Simulation summary

PET-OMat-S (machine-learned potential) gives orthorhombic TaNbCN [Pmn21, no. 31] a relative energy taking the Cm atomic ordering with 75% unlike-species pairs as zero of 0.937 meV atom⁻¹.
GFN1-xTB (tight binding) gives monoclinic ordered Sn0.625Ge0.375 [Cm, no. 8] (Cm ordering, 62% unlike pairs) a relative energy taking the Cm atomic ordering with 75% unlike-species pairs as zero of -38.78 meV atom⁻¹.